Calculations on Zr2ZnGa2 (space group C2/m) with r2SCAN yield a formation enthalpy of -0.60 eV per atom.
Calculations on Y3ZnGe3 (space group C2/m) with r2SCAN yield a formation enthalpy of -0.84 eV per atom.
Calculations on RbAcSnS4 (space group P21/m) with r2SCAN+rVV10 yield a formation enthalpy of -1.51 eV per atom.
Calculations on Cs2YbF5 (space group C2/m) with r2SCAN yield a formation enthalpy of -3.57 eV per atom.
Calculations on BaSr2GeI8 (space group P2/m) with r2SCAN+rVV10 yield a formation enthalpy of -1.50 eV per atom.
Calculations on Sc6In2O (space group Fm-3m) with r2SCAN yield a formation enthalpy of -1.04 eV per atom.
Calculations on Ti5Pt (space group Cmmm) with r2SCAN yield a formation enthalpy of -0.38 eV per atom.
With r2SCAN, we obtain for Au9Ga2Bi (space group P6/mmm) a formation enthalpy of -0.01 eV per atom.
Calculations on Tl2TcCl2F4 (space group C2/m) with r2SCAN yield a formation enthalpy of -1.92 eV per atom.
With r2SCAN+rVV10, we obtain for C7H8N6O2S (space group P-1) a formation enthalpy of -0.05 eV per atom.
Calculations on Tl2Np3TeO12 (space group P-1) with r2SCAN+U yield a formation enthalpy of -2.31 eV per atom.
Calculations on Y2RuIr3Ga4 (space group P-4m2) with r2SCAN yield a formation enthalpy of -0.72 eV per atom.
Calculations on Hf8RhCu3 (space group P4/mmm) with r2SCAN yield a formation enthalpy of -0.27 eV per atom.
Calculations on ScMnRhSi2 (space group I-4m2) with r2SCAN yield a formation enthalpy of -0.84 eV per atom.
With r2SCAN+rVV10, we obtain for C12H8MnN10 (space group P-1) a formation enthalpy of 0.13 eV per atom.
With r2SCAN+rVV10, we obtain for NpBr4Cl2 (space group P-1) a formation enthalpy of -1.28 eV per atom.
Calculations on TlCe2S6 (space group Immm) with r2SCAN+rVV10 yield a formation enthalpy of -1.50 eV per atom.
Calculations on Y12Ni5Sn (space group Immm) with r2SCAN yield a formation enthalpy of -0.36 eV per atom.
Calculations on MgAl2O4 (space group P3m1) with r2SCAN yield a formation enthalpy of -3.25 eV per atom. Experiment gives MgAl2O4 (spinel, Fd-3m) a formation enthalpy of -552.8 kcal/mol (298 K).
Calculations on Pa3UN7 (space group Cmcm) with r2SCAN yield a formation enthalpy of -1.89 eV per atom.
With r2SCAN, we obtain for NaTlTeF6 (space group P-31c) a formation enthalpy of -2.29 eV per atom.
Calculations on Y3CP (space group Cmcm) with r2SCAN yield a formation enthalpy of -0.94 eV per atom.
Calculations on UNpO5 (space group C2/c) with r2SCAN yield a formation enthalpy of -3.40 eV per atom.
With r2SCAN, we obtain for YPd2Al4 (space group Pnma) a formation enthalpy of -0.78 eV per atom.
Calculations on LaMgZn2Ge2 (space group P-3m1) with r2SCAN yield a formation enthalpy of -0.47 eV per atom.
Calculations on Sc3Ag4 (space group I4/mmm) with r2SCAN yield a formation enthalpy of -0.25 eV per atom.
With r2SCAN+rVV10, we obtain for CrTa2Se2S4 (space group R3m) a formation enthalpy of -0.99 eV per atom.
Calculations on K3In2Bi2 (space group Immm) with r2SCAN+rVV10 yield a formation enthalpy of -0.42 eV per atom.
With r2SCAN, we obtain for CaPtGe (space group Imm2) a formation enthalpy of -0.98 eV per atom.
With r2SCAN+rVV10, we obtain for Ca2PdSb2 (space group C2/m) a formation enthalpy of -0.99 eV per atom.
Calculations on RbMn2PuBr8 (space group P-3) with r2SCAN+U yield a formation enthalpy of -1.58 eV per atom.
With r2SCAN+rVV10, we obtain for Na2CeUSe4 (space group P2/m) a formation enthalpy of -1.75 eV per atom.